At the PBEsol on HSE06 geometries level, the Si self-interstitial in β-Si3N4 (charge -3, spin 1/2, about C3h symmetry, nucleus: N with 3 Si at 1.70 to 1.81 Å, 3.01 Å from the atom with the most spin, mean of 6 alike) shows an a_iso(¹⁴N) of 3.79 MHz, a ¹⁴N anisotropic hyperfine constant b (A∥ = a + 2b) of 1.65 MHz, a quadrupolar coupling constant CQ for nitrogen-14 of -2.19 MHz and a Voronoi spin population of the atom of 0.036 electrons. According to DD-PBE0 on HSE06 geometries, B on Si's site next to a vacancy of O in Si2N2O (Cmc21) (charge 0, spin 1/2, about C1 symmetry, nucleus: N with 3 Si at 1.72 to 1.74 Å, 1.74 Å from the atom with the most spin) has an a_iso(¹⁴N) of 27.4 MHz, a ¹⁴N anisotropic hyperfine constant b (A∥ = a + 2b) of 4.40 MHz, a quadrupolar coupling constant CQ for nitrogen-14 of -2.06 MHz and a Voronoi spin population of the atom of 0.086 electrons. At the DD-PBE0 on HSE06 geometries level, a pair made of an O atom occupying a N lattice site and a vacancy on the N sublattice in wurtzite AlN (P63mc, No. 186) (charge +1, spin 1/2, about Cs symmetry, nucleus: N with 4 Al at 1.88 to 1.89 Å, 4.75 Å from the atom with the most spin, mean of 2 alike) shows an a_iso(¹⁴N) of 12.1 MHz, a ¹⁴N anisotropic hyperfine constant b (A∥ = a + 2b) of 1.49 MHz, a quadrupolar coupling constant CQ for nitrogen-14 of 0.20 MHz and a Voronoi spin population of the atom of 0.033 electrons. At the HSE06 level, a Co atom occupying a Ga lattice site in hexagonal GaN (charge -1, spin 3/2, about C3v symmetry, nucleus: N with 3 Ga at 1.91 Å and 1 Co at 2.03 Å, 2.03 Å from the atom with the most spin, mean of 4 alike) shows an a_iso(¹⁴N) of 4.60 MHz, a ¹⁴N anisotropic hyperfine constant b (A∥ = a + 2b) of 0.83 MHz, a quadrupolar coupling constant CQ for nitrogen-14 of -1.15 MHz, an electric field gradient asymmetry parameter of 0.06, a Voronoi spin population of the atom of 0.059 electrons and a s-orbital spin population in the atom's PAW sphere of 0.005 electrons.